At the PBE0 level, monoclinic Ba<sub>2</sub>V<sub>2</sub>Te<sub>2</sub>O<sub>11</sub> (space group P2<sub>1</sub>/m) shows an enthalpy of formation of -2.23 eV/atom.

According to LAK, cubic trimanganese silicide (space group Fm-3m) has an enthalpy of formation of -0.10 eV/atom. Experimentally, it has a formation enthalpy of -114 kJ/mol (298 K).